First-principles data

formula & space group & theory & perceptual lightness L* & colour parameter a* & CIELAB b* (+ yellow, − blue) & C* (CIELAB color) \\
\hline
Hf3ZrCu2 & P4mm & r2SCAN & 78 & 1 & -4 & 4 \\
intermetallic Pd5Cu4Al & No. 123 & r2SCAN & 83 & 1 & 5 & 6 \\
YPt2Zn & R-3m & r2SCAN & 79 & 0.00 & 5 & 5 \\
CaSnSe2 & P4/mmm & r2SCAN+rVV10 & 75 & -3 & 2 & 4 \\
intermetallic Sc6Zn5Sn & No. 65 & r2SCAN & 77 & 2 & 4 & 5 \\
barium strontium arsenide BaSrAs4 & No. 6 & r2SCAN+rVV10 & 65 & 1 & -1 & 1 \\
LaAuGa4 & P21/m & r2SCAN & 84 & 0.00 & 3 & 3 \\
magnesium iridium indium silicide Mg2Ir5InSi2 & No. 127 & r2SCAN & 80 & -2 & 7 & 7 \\